Computed values

We ran r2SCAN+rVV10 with HSE06 band edges on ZrNBr on MoSi2N4 (remark: this method failed a lab check: barrier for holes) and found that its hole barrier from the lower sheet into the upper is 1.05 eV.
When MoSeTe/WSe₂ bilayer is calculated with r2SCAN+rVV10 with HSE06 band edges (remark: this method failed a lab check: barrier for holes), the hole barrier from the lower sheet into the upper is -0.211 eV.
We ran r2SCAN+rVV10 with HSE06 band edges on CH/MoₓW₁₋ₓTe₂ (x = 0.25) bilayer (remark: this method failed a lab check: barrier for holes) and found that its hole barrier from the lower sheet into the upper is 0.586 eV.
We ran r2SCAN+rVV10 with HSE06 band edges on ScOBr on SnS (remark: this method failed a lab check: barrier for holes) and found that its hole barrier from the lower sheet into the upper is 3.05 eV.
When Bi2Se3 on CdI2 is calculated with r2SCAN+rVV10 with HSE06 band edges (remark: this method failed a lab check: barrier for holes), the hole barrier from the lower sheet into the upper is -0.374 eV.
When AlOCl/HfSSe bilayer is calculated with r2SCAN+rVV10 with HSE06 band edges (remark: this method failed a lab check: barrier for holes), the hole barrier from the lower sheet into the upper is 2.68 eV.
When SbI3 on TiNBr is calculated with r2SCAN+rVV10 with HSE06 band edges (remark: this method failed a lab check: barrier for holes), the hole barrier from the lower sheet into the upper is -0.494 eV.
When WSSe/CdPSe₃ bilayer is calculated with r2SCAN+rVV10 with HSE06 band edges (remark: this method failed a lab check: barrier for holes), the hole barrier from the lower sheet into the upper is -0.994 eV.
When YOBr on MoSi2N4 is calculated with r2SCAN+rVV10 with HSE06 band edges (remark: this method failed a lab check: barrier for holes), the hole barrier from the lower sheet into the upper is 2.08 eV.
When PtTe₂/MoTeSe bilayer is calculated with r2SCAN+rVV10 with HSE06 band edges (remark: this method failed a lab check: barrier for holes), the hole barrier from the lower sheet into the upper is -1.12 eV.
When HfNBr/HfNI bilayer is calculated with r2SCAN+rVV10 with HSE06 band edges (remark: this method failed a lab check: barrier for holes), the hole barrier from the lower sheet into the upper is 1.79 eV.
When BN on GeS is calculated with r2SCAN+rVV10 with HSE06 band edges (remark: this method failed a lab check: barrier for holes), the hole barrier from the lower sheet into the upper is 1.28 eV.
When SrFI on MoSTe is calculated with r2SCAN+rVV10 with HSE06 band edges (remark: this method failed a lab check: barrier for holes), the hole barrier from the lower sheet into the upper is 2.48 eV.
When PbBi₂Te₄/PtS₂ bilayer is calculated with r2SCAN+rVV10 with HSE06 band edges (remark: this method failed a lab check: barrier for holes), the hole barrier from the lower sheet into the upper is -1.25 eV.
When GeI₂/PbI₂ bilayer is calculated with r2SCAN+rVV10 with HSE06 band edges (remark: this method failed a lab check: barrier for holes), the hole barrier from the lower sheet into the upper is -0.535 eV.
When PtSSe on MoSe2 is calculated with r2SCAN+rVV10 with HSE06 band edges (remark: this method failed a lab check: barrier for holes), the hole barrier from the lower sheet into the upper is 0.354 eV.
We ran r2SCAN+rVV10 with HSE06 band edges on MoTe₂/HfNBr bilayer (remark: this method failed a lab check: barrier for holes) and found that its hole barrier from the lower sheet into the upper is -1.97 eV.
When HfSSe on Mo0.75W0.25Te2 is calculated with r2SCAN+rVV10 with HSE06 band edges (remark: this method failed a lab check: barrier for holes), the hole barrier from the lower sheet into the upper is 1.11 eV.
When MgI₂/HfNCl bilayer is calculated with r2SCAN+rVV10 with HSE06 band edges (remark: this method failed a lab check: barrier for holes), the hole barrier from the lower sheet into the upper is -0.752 eV.
When Bi₂Te₃/Bi₂Se₃ bilayer is calculated with r2SCAN+rVV10 with HSE06 band edges (remark: this method failed a lab check: barrier for holes), the hole barrier from the lower sheet into the upper is -0.560 eV.
When WS2 on WSSe is calculated with r2SCAN+rVV10 with HSE06 band edges (remark: this method failed a lab check: barrier for holes), the hole barrier from the lower sheet into the upper is 0.607 eV.
We ran r2SCAN+rVV10 with HSE06 band edges on CaI₂/MgAl₂S₄ bilayer (remark: this method failed a lab check: barrier for holes) and found that its hole barrier from the lower sheet into the upper is 1.14 eV.
We ran r2SCAN+rVV10 with HSE06 band edges on SnSe₂/PtTeS bilayer (remark: this method failed a lab check: barrier for holes) and found that its hole barrier from the lower sheet into the upper is 0.116 eV.
When WSe2 on Mo0.25W0.75S2 is calculated with r2SCAN+rVV10 with HSE06 band edges (remark: this method failed a lab check: barrier for holes), the hole barrier from the lower sheet into the upper is -0.721 eV.